Calculated properties

r2SCAN+rVV10 gives a bilayer of α-In2Se3 (fourfold side up) on α-In2Se3 (fourfold side down) in AbBcA AbCcA stacking (stacking listed bottom to top, anions in uppercase) (remark: not checked against measurements) an energy relative to AbBcA BcAaB stacking of 101.42 meV per unit cell and an interlayer spacing between the facing atomic planes of 3.886 Å.
r2SCAN+rVV10 predicts that a bilayer of α-In2Se3-type Ga2S3 (fourfold side up) on α-In2Se3-type Ga2S3 (fourfold side down) with its upper layer shifted 1/6 of the cell's long diagonal from AbBcA AbCcA stacking (sites lettered from the bottom, anions in capitals, AbBcA BcAaB is at 1/3) (remark: not checked against measurements) has an energy relative to AbBcA BcAaB stacking of 41.63 meV per unit cell and an interlayer spacing between the facing atomic planes of 3.415 Å.